Calculated properties

gaseous AlBr3(OMe2), name: tribromo(dimethyl ether)aluminium by G0W0@ωB97X-D3(BJ)//ωB97X-D3(BJ) (remark: not checked against measurements) -> electron binding energy of occupied level 14, numbered downward from the highest with degenerate levels taken together 23.3 eV, electron binding energy of occupied level 15, numbered downward from the highest with degenerate levels taken together 23.5 eV, electron binding energy of occupied level 16, numbered downward from the highest with degenerate levels taken together 23.6 eV, electron binding energy of occupied level 17, numbered downward from the highest with degenerate levels taken together 25.1 eV, electron binding energy of occupied level 18, numbered downward from the highest with degenerate levels taken together 34.4 eV
gaseous GeCl3(OEt), name: trichloro(ethoxy)germane by G0W0@ωB97X-D3(BJ)//ωB97X-D3(BJ) (remark: not checked against measurements) -> electron binding energy of occupied level 14, numbered downward from the highest with degenerate levels taken together 21.0 eV, electron binding energy of occupied level 15, numbered downward from the highest with degenerate levels taken together 24.6 eV, electron binding energy of occupied level 16, numbered downward from the highest with degenerate levels taken together 25.3 eV, electron binding energy of occupied level 17, numbered downward from the highest with degenerate levels taken together 26.5 eV, electron binding energy of occupied level 18, numbered downward from the highest with degenerate levels taken together 31.5 eV
gaseous GaH3(thf), name: trihydrido(tetrahydrofuran)gallium by G0W0@ωB97X-D3(BJ)//ωB97X-D3(BJ) (remark: not checked against measurements) -> electron binding energy of occupied level 14, numbered downward from the highest with degenerate levels taken together 24.7 eV, electron binding energy of occupied level 15, numbered downward from the highest with degenerate levels taken together 24.9 eV, electron binding energy of occupied level 16, numbered downward from the highest with degenerate levels taken together 25.7 eV, electron binding energy of occupied level 17, numbered downward from the highest with degenerate levels taken together 33.1 eV
gaseous SbH2(NiPr2), name: (diisopropylamido)dihydridoantimony by G0W0@ωB97X-D3(BJ)//ωB97X-D3(BJ) (remark: not checked against measurements) -> electron binding energy of occupied level 14, numbered downward from the highest with degenerate levels taken together 16.3 eV, electron binding energy of occupied level 15, numbered downward from the highest with degenerate levels taken together 17.4 eV, electron binding energy of occupied level 16, numbered downward from the highest with degenerate levels taken together 18.8 eV, electron binding energy of occupied level 17, numbered downward from the highest with degenerate levels taken together 19.8 eV, electron binding energy of occupied level 18, numbered downward from the highest with degenerate levels taken together 22.3 eV, electron binding energy of occupied level 19, numbered downward from the highest with degenerate levels taken together 23.1 eV
gaseous AlH2(NEt2), name: (diethylamido)dihydridoaluminium by G0W0@ωB97X-D3(BJ)//ωB97X-D3(BJ) (remark: not checked against measurements) -> electron binding energy of occupied level 14, numbered downward from the highest with degenerate levels taken together 23.0 eV, electron binding energy of occupied level 15, numbered downward from the highest with degenerate levels taken together 24.3 eV, electron binding energy of occupied level 16, numbered downward from the highest with degenerate levels taken together 27.4 eV
gaseous SiEtF3, name: ethyltrifluorosilane by G0W0@ωB97X-D3(BJ)//ωB97X-D3(BJ) (remark: not checked against measurements) -> electron binding energy of occupied level 14, numbered downward from the highest with degenerate levels taken together 21.5 eV, electron binding energy of occupied level 15, numbered downward from the highest with degenerate levels taken together 25.1 eV, electron binding energy of occupied level 16, numbered downward from the highest with degenerate levels taken together 37.6 eV, electron binding energy of occupied level 17, numbered downward from the highest with degenerate levels taken together 38.4 eV
gaseous Al(CH2Ph)Cl2, name: (benzyl)dichloroaluminium by G0W0@ωB97X-D3(BJ)//ωB97X-D3(BJ) (remark: not checked against measurements) -> electron binding energy of occupied level 14, numbered downward from the highest with degenerate levels taken together 15.1 eV, electron binding energy of occupied level 15, numbered downward from the highest with degenerate levels taken together 15.8 eV, electron binding energy of occupied level 16, numbered downward from the highest with degenerate levels taken together 17.2 eV, electron binding energy of occupied level 17, numbered downward from the highest with degenerate levels taken together 19.2 eV, electron binding energy of occupied level 18, numbered downward from the highest with degenerate levels taken together 19.9 eV, electron binding energy of occupied level 19, numbered downward from the highest with degenerate levels taken together 21.9 eV